| compound | case | method | remark | result |
|---|---|---|---|---|
| aqueous oxidation of the Si-Sb bond of SiH2(OH)-SbH2 (a cluster model of antimony-doped silicon) by H2SO5 | concerted oxidation pathway, 3 extra explicit waters, 1 mol L⁻¹ pre-associated etchant | LC-ωPBE-D3(BJ)/SMD//B3LYP-D4 | this method missed its lab check; the change with temperature is unreliable; a lower path may exist | log10 of the Eyring rate per bond in s⁻¹ (80 °C, 1 mol/L of preassociated etchant) 1.7; log10 of the Eyring rate per bond in s⁻¹ (130 °C, 1 mol/L of preassociated etchant) 2.0 |
| the aqueous cleavage of the Si-N bond of SiF2-NH in the ring SiF2NH(SiH2NH) (a cluster model of silicon nitride) by water | 3 further explicit waters, in pure water, associative path | ωB97M-V/C-PCM//B3LYP-D4 | this method missed its lab check | Gibbs energy of the reactant complex relative to the separated reactants (25 °C) 27.7 kJ/mol; Gibbs energy of the first transition state relative to the separated reactants (Si-O forms, 25 °C) 29.1 kJ/mol; Gibbs energy of the first intermediate relative to the separated reactants (adduct, 25 °C) 28.2 kJ/mol; Gibbs energy of the second transition state relative to the separated reactants (3 H transfers, 25 °C) 34.1 kJ/mol; Gibbs energy of the second intermediate relative to the separated reactants (adduct, 25 °C) -70.0 kJ/mol; Gibbs energy of the third transition state relative to the separated reactants (Si-N breaks, 25 °C) -67.8 kJ/mol |
| amorphous In-Ga-Zn oxide (In:Ga:Zn = 1:1:2) | Zn atom (with a share of the trapped electrons; neighbours O at 1.95, 2.00 and 2.13 Å; nearest metal Zn at 2.49 Å; 1.78 Å from the defect) at an O vacancy (charge 0; the missing O was bonded to 1 In, 1 Ga and 2 Zn; nearest metals Zn at 1.8 Å, In at 1.9 Å, Zn at 1.9 Å, Ga at 2.5 Å and Zn at 3.4 Å) | LAK on r2SCAN geometries | such values missed their lab check; a learned potential made the glass | quadrupole coupling C_Q of ⁶⁷Zn 19.4 MHz; field-gradient asymmetry η 0.25 |
| β-Si3N4(10-10) surface bearing 4.5 NH2 and 4.5 NH per nm², with adsorbed HBr | coverage 0.76 per nm², reacted: split into Br (unbound) and H (on N), 1 Br-H bond opened | HSE06-D3//r2SCAN+rVV10 | not checked against measurements; other products may be lower | reactive adsorption energy from the gas (negative if exothermic) -1.88 eV |
| the reaction Al(CH3)3F* + MoF5* → Al(CH3)2F* + Mo(CH3)F5* on Mo(111) | - | RPBE//rev-vdW-DF2 | only an estimate, as no saddle converged; further bonds break past the saddle | activation barrier from the separately adsorbed reactants 2.02 eV |
| Al(iPr-amd)(CH3)2 adsorbed on Cu(111) | iPr-amd: N,N'-diisopropylacetamidinate | optB88-vdW//rev-vdW-DF2 | the same calculation in rev-vdW-DF2 missed its lab check on binding energies | harmonic free energy of adsorption at 10 Pa (200 °C) 0.22 eV |
| molybdenum on the silicon site near the a-SiO2/1L-MoS2 interface | 4-coordinated site (all O) in amorphous SiO2, 6.9 Å away from interface 2 | HSE06+D3(BJ) | one site in one model | net spin moment (charge state -1) 1 μB; length of the Mo atom's shortest bond, to O (charge state -1) 1.672 Å; intrinsic atomic orbital (IAO) charge of the Mo atom (charge state -1) 1.35 e; largest Hirshfeld spin of one atom, on Mo (charge state -1) 0.85 μB |
| gaseous CoOI2 | name: diiodooxocobalt | G0W0@ωB97X-D3(BJ)//ωB97X-D3(BJ) | not checked against measurements; a ground state's spin is unsure | binding energy of occupied level 13 (counted from the highest, with levels of like energy grouped) 11.7 eV; binding energy of occupied level 14 (counted from the highest, with levels of like energy grouped) 12.1 eV; binding energy of occupied level 15 (counted from the highest, with levels of like energy grouped) 12.2 eV; binding energy of occupied level 16 (counted from the highest, with levels of like energy grouped) 12.2 eV; binding energy of occupied level 17 (counted from the highest, with levels of like energy grouped) 12.8 eV; binding energy of occupied level 18 (counted from the highest, with levels of like energy grouped) 13.0 eV |
| amorphous gallium zinc oxide with an atomic Ga:Zn ratio of 1:1 | Zn atom (bonded to 5 O; 3.67 Å from the defect) at an O vacancy with one H 2.8 Å away (charge -1; as H on metal; the missing O was bonded to 2 Ga and 1 Zn; the metals nearest to the vacant site are Ga at 1.5 Å, Zn at 1.9 Å, Ga at 2.1 Å, Zn at 3.3 Å and Ga at 3.4 Å) | r²SCAN | such values missed their lab check; a learned potential made the glass; metals trap two of the electrons | quadrupole coupling C_Q of ⁶⁷Zn 34.9 MHz; field-gradient asymmetry η 0.29 |
| clean (10-10)-oriented GaN surface | reaction N2H4(g) → NH2* + NH2* (dissociative adsorption; NH2 goes to the Ga atom and NH2 to the N atom) at two bonded surface atoms (bare Ga and bare N), surface supercell of 1.32 nm² | ωB97M-V//r2SCAN+rVV10 | not checked against measurements | adsorption energy before reaction (negative if bound) -2.11 eV; reaction energy (from the separated reactants to the product) -2.02 eV |
| low-cristobalite SiO2(101) carrying 4.9 single (Q³) SiOH groups per 100 Å² | reaction O-H* + SiCl4 + NMe3 → O-SiCl3* + NMe3·HCl (first ligand exchange), simulation cell of area 1.63 nm² | r2SCAN+rVV10 | this method missed its lab check on barriers; a lower path may exist | activation barrier (from the adsorbed state) 0.74 eV; transition-state energy (relative to the separated reactants) -0.60 eV; reverse barrier (from the adsorbed products) 1.99 eV; overall barrier (largest rise from any state to a later one, desorption included) 1.40 eV |
| interstitial La in OH-containing a-SiO2 at one OH group per six Si | defect charge +1, ensemble average over cells | r²SCAN | not checked against measurements; the glass is a bond-switching model; a saddle is unconfirmed; a lower path may be missing | barrier to migrate 10 Å from its lowest site 4.61 eV |
| amorphous 3:2:1 indium-gallium-zinc oxide | O atom (bonded to 2 In and 1 Ga; 2.88 Å from the defect) at an O vacancy holding one H (charge +1; as H on metal; the missing O was bonded to 2 In and 1 Ga; nearest metals Ga at 1.8 Å, In at 2.2 Å, In at 2.3 Å, In at 3.6 Å and Ga at 3.7 Å) | LAK on r2SCAN geometries | such values missed their lab check; a learned potential made the glass | quadrupole coupling C_Q of ¹⁷O 4.95 MHz |
| Hf0.25Zr0.75O2 (polar orthorhombic Pca2₁) doped with La on 6.25% of the cation sublattice and charge-balanced by vacancies on 1.56% of O sites | unstressed, one Zr23Hf7La2O63 special quasi-random structure, single-domain, long axis labelled 1, positive 3 along the polarization relative to the fluorite parent phase | r²SCAN | not checked against measurements | piezoelectric constant e33 -1.45 C/m²; piezoelectric constant e31 -1.92 C/m²; piezoelectric constant e32 -1.86 C/m²; piezoelectric constant e15 -0.39 C/m²; piezoelectric constant e24 0.62 C/m² |
| Si–Ge bond scission in aqueous Si(GeH3)2(OH)-GeH3, a molecular model of SiGe, by H2O with the aid of H3PO4 | with 3 extra water molecules treated explicitly, 1 mol L⁻¹ etchant, direct pathway involving no adduct | ωB97M-V/SMD//B3LYP-D4 | this method missed its lab check; ωB97M-V's barriers for Ge and SiGe are far above those from measured etch rates | Gibbs energy barrier at 25 °C (largest rise from the reactants or any minimum reached first) 96.5 kJ/mol; log10 of the Eyring rate per bond in s⁻¹ (25 °C, 1 mol/L of etchant) -4.1; log10 of the second-order Eyring rate constant per bond in L mol⁻¹ s⁻¹ (25 °C, dilute limit) -4.1 |
| silicon-doped cubic BN (space group F-43m), 1.56% N-site substitution, 1.3×10²¹ cm⁻³ | regular array of uncharged dopant atoms, r2SCAN-optimized cell of the undoped host, site point group 3m, spin-orbit effects omitted | r²SCAN | not checked against measurements; another form is close in energy, and other methods may prefer it | share of the conduction band edge on Si 2.1 %; spin splitting of the conduction band edge (minority minus majority) 0.022 eV |